DFT results

crystal  space group  theory  remark  formation energy referenced to the R-3c phases of YAlO3 and InAlO3 [meV per atom]
YInAl2O6  R32  GGA-PBEsol  doubtful: it includes the strain energy of another functional's geometry  12.97